Within DFT (r2SCAN), a defect pair of a Si-on-Al substitution and a Cl-on-O substitution in alpha-Al2O3 (charge state 0) is found to have an Al Bader charge (one atom, 4.0 Å from the defect center) of 2.50 e.